DFT results

PBEsol run on monoclinic YVOSe₂ (space group #12), FM finished: near-Fermi-level density of states (DOS, window half-width ≈ 0.2 eV) = 0.733 states/eV per atom, DOS spin polarization near EF = 96.24 %, maximum local spin moment = 1.868 μB
PBEsol+D3(BJ) run on triclinic ZnInGaSe₃Te (space group #1) finished: calculated smallest valence-to-conduction band gap at the same k-point = 1.105 eV
r2SCAN+D3(BJ) run on monoclinic TiMo₃SSe₇ (space group #8) finished: near-Fermi-level density of states (DOS, window half-width ≈ 0.4 eV) = 0.319 states/eV per atom
PBEsol+SOC run on rocksalt VN (space group #225), using the TiN cell parameters finished: net magnetization = 0.00 μB/atom
PBEsol run on Co3Al4 (space group I4/mmm), -0.75% biaxial strain in the (001) plane finished: calculated band-gap energy = 0.00 eV
HSE06@PBE run on orthorhombic RbAuO₂ (space group #63) finished: calculated smallest valence-to-conduction band gap at the same k-point = 3.670 eV
r2SCANh run on tetragonal MgBi₂O₆ (space group #136), under biaxial strain of +1% in the (001) plane finished: calculated smallest valence-to-conduction band gap at the same k-point = 0.773 eV; vs experiment: unstrained MgBi2O6 (P42/mnm): optical gap 1.8 eV (diffuse reflectance)
evGW@r2SCAN run on Ba2AgLiTe2F2 (space group P-4m2) finished: E_onset (α = 10 μm⁻¹) = 4.325 eV, spectral reflectance at 589 nm = 14.84 %, index of refraction at 589 nm = 2.253, extinction coefficient at 589 nm = 0.000, index of refraction at 193 nm = 2.352, extinction coefficient at 193 nm = 1.962